PtAg₂ [I4/mmm] by LDA (VWN) → DOS within ~0.2 eV of EF 0.438 states/eV per atom, ⟨vF⟩ 7.859 10⁵ m/s
K3MoI6 [Fm-3m] by PW91 → directional harmonic mean hole mass ⟨1/mh*⟩⁻¹ 2.141 m_0, largest atomic spin magnetic moment 2.330 Bohr magnetons